Calculated properties

With r²SCAN+rVV10, we obtain for one Cl atom on free-standing monolayer h-BN with a divacancy (remark: bonds of the sheet break open; only between two bound sites, not for getting free; leaving the opening costs more) a zero-point correction to the barrier to pass through the sheet from where it lands of 0.00 eV.